Computed values

| Compound | System | Functional | Remark | Result |
|---|---|---|---|---|
| bilayer of α-In2Se3-type In2Te3 (fourfold side up) on α-In2Se3-type In2Te3 (fourfold side down) in AbBcA CaBbC stacking | sites lettered from the bottom, anions in capitals | HSE06 on r2SCAN+rVV10 geometries | not checked against measurements; a layer's own planes slip at some shifts, so it may keep its form only by symmetry | calculated band gap 1.07 eV |
| Hf0.5Zr0.5O2 in the tetragonal P42/nmc structure with La replacing 3.12% of the cations and H replacing 1.56% of the anions | stress-free, one quasi-random Zr16Hf15LaO63H cell | LDA | not checked against measurements | calculated band gap (counting any defect levels) 3.93 eV |
| wurtzite AlN with 4.17% Sr and 4.17% Ge on the cation sublattice | stress-free, one quasi-random Al44Sr2Ge2N48 cell, lowest unconstrained path found for polarization reversal in 48 formula units | HSE06 on r2SCAN+rVV10 geometries | - | calculated band gap (at the transition state) 4.11 eV |
| layered hexagonal (held flat) AlN with Li on 2.08% of the cation sites and Hf on 4.17% of the cation sites | stress-free, one quasi-random Al45Hf2LiN48 cell | HSE06 on r2SCAN+rVV10 geometries | this method missed its lab check | calculated band gap (counting any defect levels) 4.44 eV |